Computed values

crystal & functional & result \\
\hline
Pd on Pd(100), at 350 K and 0.05 ML/s & VASP (PBE) & intralayer diffusion barrier 0.737 eV; activation energy for step descent 0.901 eV; log₁₀ of the island number density in cm⁻² 13.01; fraction of the seed layer still exposed at 1 ML 29.5 %; fraction of atoms exchanged into the seed layer 0.0 % \\
Al/Al(100) (ε = −2%, T = 540 K, F = 100 ML/s) & GGA-PBE & intralayer diffusion barrier 0.508 eV; activation energy for step descent 0.563 eV \\
Rh(100) exposed to Pd at a flux of 0.5 ML/s at 440 K & VASP (PBE) & intralayer diffusion barrier 0.694 eV; log₁₀ of the island number density in cm⁻² 12.53; fraction of the seed layer still exposed at 1 ML 16.3 %; fraction of atoms exchanged into the seed layer 0.0 % \\
Cu/Cu(100) at 300 K and 0.02 ML/s & VASP (PBE) & intralayer diffusion barrier 0.547 eV; log₁₀ of the island number density in cm⁻² 12.74; fraction of the seed layer still exposed at 1 ML 30.2 %; fraction of atoms exchanged into the seed layer 0.0 % \\